Computed values

r2SCAN+rVV10 run on AlPtMnTi in F-43m finished: formation energy per atom = -0.73 eV atom⁻¹
HISS run on Ga3PdCa3Ge2(10-10) surface in P-62m, 6.0-Å-thick slab finished: work function = 3.48 eV
B3LYP run on SrTe3 in P-421m finished: median optical transition energy E_med = 3.789 eV
r2SCAN run on Rh2Sc7Se2(010) surface in Imm2, 21.0-Å-thick slab finished: mean NN distance = 2.664 angstrom, film thickness t from the outermost nuclear positions = 19.50 angstrom, minimum nearest-neighbour distance = 2.512 angstrom
PBEsol run on Au8Rh in I4/mmm finished: formation energy per atom = 0.06 eV atom⁻¹
r2SCAN run on RhMn4La2B4 in Fmmm finished: formation energy per atom = -0.34 eV atom⁻¹
HSE06 run on A-type Y2O3 in P-3m1, (10-11) surface, 5.5 Å film finished: valence band maximum below the vacuum level = 3.63 eV
LDA run on Al5BN3As3 in P3m1, Se substituting for As (site 3 of 3), 1/12 substitution (remark: doubtful: it includes the strain energy of another functional's geometry) finished: ΔE_sub = -0.33 eV
r2SCAN+D3(BJ) run on TaHf2Se6 in R-3 finished: density ρ = 7.822 g/cm³, mean NN distance = 2.616 angstrom, a = 6.318 angstrom, c = 18.64 angstrom, mean bond length at the Hf site for 6-fold coordination = 2.654 angstrom
LDA run on Ga2TeSe in Pnma, nanosheet, 2 ML finished: electron affinity (EA) = 4.15 eV
r2SCAN+D3(BJ)-ATM run on Mg2Y3In in P4/mmm, (110) surface, 8.0 Å film finished: density of states N(E) averaged over approximately EF ± 0.2 eV = 1.024 states/eV per atom
r2SCAN run on Mg5AgZn2 in I4/mcm, Cd substituting for Zn, 12.5% Cd (remark: doubtful: the k-mesh, or the interpolation on it, may be too coarse) finished: a = 7.074 angstrom, c = 12.56 angstrom
r2SCAN+rVV10+SOC run on PtN2 in Pa-3, Pb substituting for Pt, 1 in 16 finished: ΔE_sub = 3.13 eV
r2SCAN run on Al3CuNi(11-20) surface in R3m, 8.3-Å-thick slab finished: work function = 4.32 eV
r2SCAN run on AlMn3Nb2 in P63/mmc finished: density of states N(E) averaged over approximately EF ± 0.4 eV = 0.924 states/eV per atom, spin polarization ratio near the Fermi energy = 36.21 %, highest spin magnetic moment among all atomic sites = 1.363 μB
r2SCAN run on FrCs3CuBr3 in Amm2 finished: average volume per atom = 50.0 Å3/atom